Task: estimate the RPBE ΔSCF on r²SCAN+rVV10 geometries result for a surface Ru atom (bonded to 6 Al and 4 Ru, and to Si of the adsorbate; 0.1 Å above the adsorbate-free surface's top heavy atom; one of 2 alike) beside intact adsorbed SiH2 on bare RuAl(110) (coverage 1.00 per nm²) (remark: its lab check passed, but had no case like this; at best metastable, as a reacted form is lower).
Answer: Ru 3d5/2 CLS relative to the substrate component 0.11 eV